{"formula": "Fd-3m PrPt2(111) on P63/mmc Li3As(0001)", "xc": "r²SCAN+rVV10", "shortest distance across [Å]": 2.40, "interface dipole [eV]": 1.04}
{"formula": "cubic Co2FeAl(100) grown on tetragonal PrOCl(001)", "xc": "r²SCAN+rVV10", "shortest distance across [Å]": 2.40, "interface dipole [eV]": 0.491}
{"formula": "R-3m TlBiS2(10-14) on Fd-3m ZnGa2O4(100)", "xc": "r²SCAN+rVV10", "shortest distance across [Å]": 2.20}
{"formula": "hexagonal ScB2(11-20) grown on orthorhombic AlGaN2(100) [wurtzite (11-20)]", "xc": "r²SCAN+rVV10", "shortest distance across [Å]": 1.62, "interface dipole [eV]": -0.0201}
{"formula": "P63/mmc Ru(10-11) on P42/mnm MnF2(100)", "xc": "r²SCAN+rVV10", "shortest distance across [Å]": 2.15, "interface dipole [eV]": -0.699}
{"formula": "orthorhombic Si2CN4(100) grown on SiO2(100) [P41212]", "xc": "r²SCAN+rVV10", "shortest distance across [Å]": 1.63}
{"formula": "hexagonal Nd(0001) grown on hexagonal AlN(10-10)", "xc": "r²SCAN+rVV10", "shortest distance across [Å]": 2.54, "interface dipole [eV]": -0.219}
{"formula": "cubic NaF(100) grown on cubic C(111), fit 2", "xc": "r²SCAN+rVV10", "shortest distance across [Å]": 2.79}
{"formula": "trigonal Ta2C(0001) grown on cubic BP(111)B, fit 2", "xc": "r²SCAN+rVV10", "shortest distance across [Å]": 2.39, "interface dipole [eV]": -0.165}
{"formula": "tetragonal BiOI(001) grown on cubic Cu3NbSe4(100)", "xc": "r²SCAN+rVV10", "shortest distance across [Å]": 2.64}
{"formula": "trigonal HfTe2(0001) grown on cubic NaCl(100)", "xc": "r²SCAN+rVV10", "shortest distance across [Å]": 3.47, "interface dipole [eV]": 0.0411}
{"formula": "hexagonal Tm(0001) grown on trigonal Li2CeN2(0001)", "xc": "r²SCAN+rVV10", "shortest distance across [Å]": 2.27, "interface dipole [eV]": 2.09}
{"formula": "cubic SrHg(110) grown on cubic SrF2(110)", "xc": "r²SCAN+rVV10", "shortest distance across [Å]": 2.58, "interface dipole [eV]": 2.12}
{"formula": "cubic BaO(100) grown on cubic Cu3TaS4(100)", "xc": "r²SCAN+rVV10", "shortest distance across [Å]": 1.83}
{"formula": "hexagonal NiSb(10-10) grown on rhombohedral Al2O3(01-12), fit 2", "xc": "r²SCAN+rVV10", "shortest distance across [Å]": 2.64, "interface dipole [eV]": 0.104}
{"formula": "cubic YSb(100) grown on cubic MgO(100)", "xc": "r²SCAN+rVV10", "shortest distance across [Å]": 2.26, "interface dipole [eV]": 1.06}